Calculated properties

When Sc_Al antisite paired with an Al interstitial in Al3Sc (space group Pm-3m) (energetically most favorable configuration among those sampled) is calculated with r2SCAN + dilute-defect thermodynamics (remark: not checked against measurements), the apparent defect formation energy at 300 °C, stoichiometric composition is 4.29 eV, the effective defect formation energy E_f,eff from the local Arrhenius slope of concentration at 300 °C, off-stoichiometric with 0.2 at.% excess Al is 5.57 eV and the effective defect formation energy E_f,eff from the local Arrhenius slope of concentration at 300 °C, off-stoichiometric with 0.2 at.% excess Sc is 2.96 eV.
When the reaction HCl* → Cl* + H* on Sc/Si-terminated ScSi(010) (axes c < a < b) is calculated with harmonic transition-state theory on RPBE//rev-vdW-DF2 (remark: the program warned about an electronic state; probably too high; no saddle, as the path falls straight to the products; a reactant or product has no intact minimum), the log10(k_rev/s⁻¹) at 300 °C, per site at unit coverages is -6.5.